{"compound": "CH2CCC(a) → CH2C(a) + C2(a) on the ruthenium (10-15) surface", "method": "harmonic transition-state theory on RPBE//rev-vdW-DF2", "200 °C forward rate constant, log10(k/s⁻¹)": 1.3, "300 °C forward rate constant, log10(k/s⁻¹)": 3.3, "400 °C forward rate constant, log10(k/s⁻¹)": 4.8, "log10 of the reverse rate constant in s⁻¹ at 300 °C, per site at unit coverages": -2.8}
{"compound": "MoO2* → MoO* + O* on Mo(110) precovered with 10.7 O/nm²", "system": "periodic surface cell of 1.12 square nanometres", "method": "harmonic transition-state theory on rev-vdW-DF2", "remark": "this method missed its lab check on clean surfaces' barriers; the layer rearranges into a higher form than its reference, and a lower one may exist; the layer has a lower arrangement that the search missed; the barrier may be too high, as the path starts above the reactants' lowest state; the saddle has no imaginary mode on a rigid slab; the barrier may be too low, as DFT didn't follow the whole path", "200 °C forward rate constant, log10(k/s⁻¹)": 2.6, "300 °C forward rate constant, log10(k/s⁻¹)": 4.2, "400 °C forward rate constant, log10(k/s⁻¹)": 5.3}
{"compound": "Ti(NH3)I3* dissociation into TiI3* and NH3* on the N/Ti-terminated TiN(100) surface", "method": "harmonic transition-state theory on r2SCAN+rVV10//rev-vdW-DF2", "remark": "the same calculation in rev-vdW-DF2 missed its lab check on barriers; the saddle has no imaginary mode on a rigid slab", "200 °C forward rate constant, log10(k/s⁻¹)": 7.6, "300 °C forward rate constant, log10(k/s⁻¹)": 8.5, "400 °C forward rate constant, log10(k/s⁻¹)": 9.1}
{"compound": "SiCl3I* → SiCl2I* + Cl* on the Si-terminated tetragonal WSi2(112) surface", "method": "harmonic transition-state theory on r2SCAN+rVV10//rev-vdW-DF2", "remark": "the same calculation in rev-vdW-DF2 missed its lab check on barriers", "200 °C forward rate constant, log10(k/s⁻¹)": 5.2, "300 °C forward rate constant, log10(k/s⁻¹)": 6.7, "400 °C forward rate constant, log10(k/s⁻¹)": 7.7, "log10 of the reverse rate constant in s⁻¹ at 300 °C, per site at unit coverages": -8.4, "log₁₀ of the surface reaction probability per collision from the gas phase at 300 °C": -5.7}
{"compound": "reaction SiH3CH3(a) → SiH2CH3(a) + H(a) on δ-Ni2Si(100), Ni termination, b < a < c axis convention", "method": "harmonic transition-state theory on optB88-vdW//rev-vdW-DF2", "remark": "the same calculation in rev-vdW-DF2 missed its lab check on barriers; it probably has a faster way to split", "200 °C forward rate constant, log10(k/s⁻¹)": 11.3, "300 °C forward rate constant, log10(k/s⁻¹)": 11.6, "400 °C forward rate constant, log10(k/s⁻¹)": 11.9, "log10 of the reverse rate constant in s⁻¹ at 300 °C, per site at unit coverages": 8.6, "log₁₀ of the surface reaction probability per collision from the gas phase at 300 °C": 0.0}
{"compound": "surface reaction HN(CH3)2* → N(CH3)2* + H* on the Si-terminated PtSi(011) surface (axes b < a < c)", "method": "harmonic transition-state theory on optB88-vdW//rev-vdW-DF2", "remark": "the same calculation in rev-vdW-DF2 missed its lab check on barriers", "200 °C forward rate constant, log10(k/s⁻¹)": 5.2, "300 °C forward rate constant, log10(k/s⁻¹)": 6.6, "400 °C forward rate constant, log10(k/s⁻¹)": 7.6, "log10 of the reverse rate constant in s⁻¹ at 300 °C, per site at unit coverages": 0.7, "log₁₀ of the surface reaction probability per collision from the gas phase at 300 °C": 0.0}
{"compound": "the reaction Cu(hfac)2* → Cu(hfac)* + hfac* on Cu(111)", "system": "hfac: hexafluoroacetylacetonate", "method": "harmonic transition-state theory on rev-vdW-DF2", "remark": "this method missed its lab check on barriers", "200 °C forward rate constant, log10(k/s⁻¹)": 11.5, "300 °C forward rate constant, log10(k/s⁻¹)": 11.7, "400 °C forward rate constant, log10(k/s⁻¹)": 11.9, "log10 of the reverse rate constant in s⁻¹ at 300 °C, per site at unit coverages": 11.9, "log₁₀ of the surface reaction probability per collision from the gas phase at 300 °C": 0.0}
{"compound": "reaction C2* → 2 C* on Si-terminated hexagonal MoSi2(10-11)", "method": "harmonic transition-state theory on rev-vdW-DF2", "remark": "this method missed its lab check on barriers; the surface itself rearranges; a lower path, on which other bonds change too, may exist", "200 °C forward rate constant, log10(k/s⁻¹)": -8.7, "300 °C forward rate constant, log10(k/s⁻¹)": -4.7, "400 °C forward rate constant, log10(k/s⁻¹)": -2.0, "log10 of the reverse rate constant in s⁻¹ at 300 °C, per site at unit coverages": -10.1}
{"compound": "transfer of CO from adsorbed Rh(CO) to the Rh(111) surface, leaving a Rh adatom", "method": "harmonic transition-state theory on RPBE//rev-vdW-DF2", "200 °C forward rate constant, log10(k/s⁻¹)": 8.5, "300 °C forward rate constant, log10(k/s⁻¹)": 9.3, "400 °C forward rate constant, log10(k/s⁻¹)": 9.8, "log10 of the reverse rate constant in s⁻¹ at 300 °C, per site at unit coverages": 11.4}
{"compound": "reaction Co(tmeda)Cl2* + SiH3* → Co(tmeda)Cl* + SiH3Cl* on Si-terminated CoSi2(111)", "system": "tmeda: tetramethylethylenediamine", "method": "harmonic transition-state theory on RPBE//rev-vdW-DF2", "remark": "only an estimate, as no saddle converged", "200 °C forward rate constant per site at unit coverages, log10(k/s⁻¹)": 4.9, "300 °C forward rate constant per site at unit coverages, log10(k/s⁻¹)": 5.8, "400 °C forward rate constant per site at unit coverages, log10(k/s⁻¹)": 6.5, "log10 of the reverse rate constant in s⁻¹ at 300 °C, per site at unit coverages": 7.8}
{"compound": "elementary step AlH2(CH2CHCH2)* → AlH(CH2CHCH2)* + H* at the Al/Rh-terminated (110) surface of RhAl", "method": "harmonic transition-state theory on r2SCAN+rVV10//rev-vdW-DF2", "remark": "the same calculation in rev-vdW-DF2 missed its lab check on barriers", "200 °C forward rate constant, log10(k/s⁻¹)": 12.8, "300 °C forward rate constant, log10(k/s⁻¹)": 12.8, "400 °C forward rate constant, log10(k/s⁻¹)": 12.9, "log10 of the reverse rate constant in s⁻¹ at 300 °C, per site at unit coverages": 12.0, "log₁₀ of the surface reaction probability per collision from the gas phase at 300 °C": 0.0}
{"compound": "reaction Ir(EtCp)* → Ir(cyclo[C(CHCH3)CHCHCHCH])* + H* on Ir(211)", "method": "harmonic transition-state theory on optB88-vdW//rev-vdW-DF2", "remark": "the same calculation in rev-vdW-DF2 missed its lab check on barriers", "200 °C forward rate constant, log10(k/s⁻¹)": 7.0, "300 °C forward rate constant, log10(k/s⁻¹)": 8.1, "400 °C forward rate constant, log10(k/s⁻¹)": 8.8, "log10 of the reverse rate constant in s⁻¹ at 300 °C, per site at unit coverages": 0.7}
{"compound": "the reaction NbBr5* + SiI3* → NbBr4* + SiBrI3* on Si-terminated NbSi2(10-12)", "method": "harmonic transition-state theory on rev-vdW-DF2", "remark": "this method missed its lab check on barriers; further bonds break past the saddle", "200 °C forward rate constant per site at unit coverages, log10(k/s⁻¹)": 1.8, "300 °C forward rate constant per site at unit coverages, log10(k/s⁻¹)": 3.7, "400 °C forward rate constant per site at unit coverages, log10(k/s⁻¹)": 5.0, "log10 of the reverse rate constant in s⁻¹ at 300 °C, per site at unit coverages": 8.0}
{"compound": "reaction Si2H6* → SiH3SiH2* + H* on Ni/Si-terminated NiSi(111) precovered with 1.9 acac per nm²", "system": "1.54 nm² cell, acac: acetylacetonate", "method": "harmonic transition-state theory on optB88-vdW//rev-vdW-DF2", "remark": "the same calculation in rev-vdW-DF2 missed its lab check on clean surfaces' barriers; getting through the layer probably has a higher barrier; no saddle, as the path falls straight to the products", "200 °C forward rate constant, log10(k/s⁻¹)": 10.0, "300 °C forward rate constant, log10(k/s⁻¹)": 10.1, "400 °C forward rate constant, log10(k/s⁻¹)": 10.2, "log10 of the reverse rate constant in s⁻¹ at 300 °C, per site at unit coverages": 3.2, "log10 of the probability of reaction per impinging gas molecule at 300 °C, provided the layer does not block it": -0.4}
{"compound": "splitting of COOH* into CO* and OH* on the scandium/silicon-terminated (010) face of ScSi (c the shortest axis, b the longest)", "method": "harmonic transition-state theory on rev-vdW-DF2", "remark": "this method missed its lab check on barriers; the program warned about an electronic state; the saddle is mainly another motion than the bond's breaking", "200 °C forward rate constant, log10(k/s⁻¹)": 9.8, "300 °C forward rate constant, log10(k/s⁻¹)": 10.3, "400 °C forward rate constant, log10(k/s⁻¹)": 10.8, "log10 of the reverse rate constant in s⁻¹ at 300 °C, per site at unit coverages": -1.7}
{"compound": "fragmentation of surface-bound Al(CH3CH(CH3)O)I into AlI and CH3CH(CH3)O adsorbates on the aluminum-terminated (110) facet of Al3Ti", "method": "harmonic transition-state theory on RPBE//rev-vdW-DF2", "remark": "the saddle has no imaginary mode on a rigid slab", "200 °C forward rate constant, log10(k/s⁻¹)": 3.6, "300 °C forward rate constant, log10(k/s⁻¹)": 5.2, "400 °C forward rate constant, log10(k/s⁻¹)": 6.3, "log10 of the reverse rate constant in s⁻¹ at 300 °C, per site at unit coverages": 8.5}
{"compound": "the reaction Ti(CH3)Cl* → TiCl* + CH3* on Si-terminated C54-TiSi2(111)", "method": "harmonic transition-state theory on rev-vdW-DF2", "remark": "this method missed its lab check on barriers", "200 °C forward rate constant, log10(k/s⁻¹)": 11.9, "300 °C forward rate constant, log10(k/s⁻¹)": 12.1, "400 °C forward rate constant, log10(k/s⁻¹)": 12.2, "log10 of the reverse rate constant in s⁻¹ at 300 °C, per site at unit coverages": 8.5}
{"compound": "HfSi(210) surface reaction CH3CHC* → CH2CHC* + H* (Si-terminated slab, cell edges b < c < a)", "method": "harmonic transition-state theory on r2SCAN+rVV10//rev-vdW-DF2", "remark": "the same calculation in rev-vdW-DF2 missed its lab check on barriers", "200 °C forward rate constant, log10(k/s⁻¹)": 7.3, "300 °C forward rate constant, log10(k/s⁻¹)": 8.1, "400 °C forward rate constant, log10(k/s⁻¹)": 8.8, "log10 of the reverse rate constant in s⁻¹ at 300 °C, per site at unit coverages": 8.6}
{"compound": "surface reaction SiI2CH3_ads → CH3_ads + SiI2_ads on Mo3Si(110), Si termination", "method": "harmonic transition-state theory on rev-vdW-DF2", "remark": "this method missed its lab check on barriers", "200 °C forward rate constant, log10(k/s⁻¹)": -2.8, "300 °C forward rate constant, log10(k/s⁻¹)": -0.1, "400 °C forward rate constant, log10(k/s⁻¹)": 1.8, "log10 of the reverse rate constant in s⁻¹ at 300 °C, per site at unit coverages": 2.0}
{"compound": "the reaction IrCl(CO)* → IrCl* + CO* on Si-terminated IrSi(011) (axes b < a < c)", "method": "harmonic transition-state theory on optB88-vdW//rev-vdW-DF2", "remark": "the same calculation in rev-vdW-DF2 missed its lab check on barriers", "200 °C forward rate constant, log10(k/s⁻¹)": 1.4, "300 °C forward rate constant, log10(k/s⁻¹)": 3.3, "400 °C forward rate constant, log10(k/s⁻¹)": 4.7, "log10 of the reverse rate constant in s⁻¹ at 300 °C, per site at unit coverages": 8.5}
{"compound": "the reaction HN(CH3)2* → N(CH3)2* + H* on Al/Co-terminated CoAl(110)", "method": "harmonic transition-state theory on optB88-vdW//rev-vdW-DF2", "remark": "the same calculation in rev-vdW-DF2 missed its lab check on barriers", "200 °C forward rate constant, log10(k/s⁻¹)": 4.5, "300 °C forward rate constant, log10(k/s⁻¹)": 6.0, "400 °C forward rate constant, log10(k/s⁻¹)": 7.1, "log10 of the reverse rate constant in s⁻¹ at 300 °C, per site at unit coverages": 2.0, "log₁₀ of the surface reaction probability per collision from the gas phase at 300 °C": -2.3}
{"compound": "elementary step Al(CH3)2BrCl* → Al(CH3)2Br* + Cl* at the Al/Sc-terminated (111) surface of Al3Sc", "method": "harmonic transition-state theory on RPBE//rev-vdW-DF2", "200 °C forward rate constant, log10(k/s⁻¹)": 9.6, "300 °C forward rate constant, log10(k/s⁻¹)": 10.0, "400 °C forward rate constant, log10(k/s⁻¹)": 10.4, "log10 of the reverse rate constant in s⁻¹ at 300 °C, per site at unit coverages": 8.5}
{"compound": "*NH2NH → *NH2 + *NH on β-Mo2N(001) (Mo/N-terminated)", "method": "harmonic transition-state theory on r2SCAN+rVV10//rev-vdW-DF2", "remark": "the same calculation in rev-vdW-DF2 missed its lab check on barriers", "200 °C forward rate constant, log10(k/s⁻¹)": 7.2, "300 °C forward rate constant, log10(k/s⁻¹)": 8.3, "400 °C forward rate constant, log10(k/s⁻¹)": 9.1, "log10 of the reverse rate constant in s⁻¹ at 300 °C, per site at unit coverages": -9.0}
{"compound": "the reaction Al(N(CH3)2)Br2* → AlBr2* + N(CH3)2* on Al-terminated γ-TiAl(110)", "method": "harmonic transition-state theory on rev-vdW-DF2", "remark": "this method missed its lab check on barriers", "200 °C forward rate constant, log10(k/s⁻¹)": 4.7, "300 °C forward rate constant, log10(k/s⁻¹)": 6.2, "400 °C forward rate constant, log10(k/s⁻¹)": 7.3, "log10 of the reverse rate constant in s⁻¹ at 300 °C, per site at unit coverages": 8.3, "log₁₀ of the surface reaction probability per collision from the gas phase at 300 °C": 0.0}